DFT results

r2SCAN+rVV10 predicts that an O atom (in C5H9O2; bonded to C, and to Hf of the surface; one of 2 alike) of reacted tBuCOOH (split into C5H9O2 (on Hf) and H (on O)) on a-HfO2 (6.7 OH/nm²) (surface coverage 0.84 nm⁻²) (remark: one small patch, and a learned potential made the glass; other products may be lower) has a d_O-C of 1.27 Å, an oxygen–hafnium bond distance to the surface of 2.26 Å and a height h above the top non-H atom of the adsorbate-free slab of -1.3 Å. r2SCAN+rVV10 predicts that an O atom (in C4H12NOSi; bonded to C and Si; accepting an H bond from O) of the adsorbed product of the step O-SiMe2(NMe2)* + N2O → O-SiMe(NMe2)(OMe)* + N2 (earlier: SiMe2(NMe2)2 binds at O-H and loses NMe2 as HNMe2) on hydroxylated α-cristobalite SiO2(101) (single silanols, 4.9 OH/nm²) (surface coverage 0.61 nm⁻²) (remark: the product may have lower forms) has a d_O-C of 1.44 Å, a d_O-Si of 1.65 Å, a d(H···A) of the H-bond accepted from O of 1.92 Å and a height h above the top non-H atom of the adsorbate-free slab of 1.3 Å.